DFT results

## 1T-Se2Sn, ultrathin sheet, 1L nanosheet
HSEsol results
electron affinity: 5.18 eV
measured: Se2Sn (P-3m1): electron affinity = 5.18 eV (n-type)

## HgS5Zn4 (R3m)
DFT-PBEsol results
unit-cell parameter a: 3.846 Å
lattice constant c: 47.70 Å

## (11-20) AgAlTe2 surface (R-3m), 8.2-Å-thick slab
DFT (r2SCAN) results
E_vac − E_VBM: 5.79 eV

## MoS4Ta (P-6m2), substitutional As on the S site (next to 3 Mo), 1 of 36 replaced
DFT (r2SCAN) results
remark: doubtful: it includes the strain energy of another functional's geometry
substitutional energy: 1.89 eV